First-principles data

| formula | space group | functional | formation energy [eV per atom] |
|---|---|---|---|
| Al5Ni4Ta | P4/mmm, tetragonal | r²SCAN | -0.6 |
| BeCd4STe4 | Imm2 | MACE-MPA-0 (machine-learned potential) | -0.4 |